Formula; Symmetry; System; Functional; Refractive index at 589 nm (for photon energies below the direct gap); Birefringence Δn at 589 nm for a photon energy below the direct gap
Zn2Pd2W3MoS16; Cmm2; gap: G0W0, wavelength: 589, thickness: 500; r2SCAN+rVV10 with independent particles and G0W0's gap, at 589 nm; 2.57; 0.469
Ca3WO6; R3; gap: HSE06, wavelength: 589, thickness: 500; r2SCAN with independent particles and HSE06's gap, at 589 nm; 2.01; 0.022
RbSbS3; P21; gap: HSE06, wavelength: 589, thickness: 500; r2SCAN+rVV10 with independent particles and HSE06's gap, at 589 nm; 2.56; 0.319
LiNaO; P4/nmm, no. 129; gap: HSE06, wavelength: 589, thickness: 500; r2SCAN with independent particles and HSE06's gap, at 589 nm; 1.64; 0.030